DFT results

InGaZnO₄ (P2/m), defect pair of Zn on the Ga site and an Al atom occupying a Ga lattice site, Ga and Zn ordered in rows, charge -1, atom: O with 3 Zn at 1.94 to 1.98 Å and 1 Al at 1.95 Å, 2.0 Å from the defect by r²SCAN ΔSCF (remark: such values missed their lab check) => oxygen 1s core-electron binding energy minus its value at the same site in the defect-free lattice -0.65 eV, O 1s XPS chemical shift vs. the mean of all oxygen sites in the defect-free crystal -0.57 eV, initial-state contribution to the O 1s core-level shift relative to the same site in the perfect crystal -0.78 eV, ΔEB(O 1s) due to final-state effects (vs. the same site in the pristine host) 0.13 eV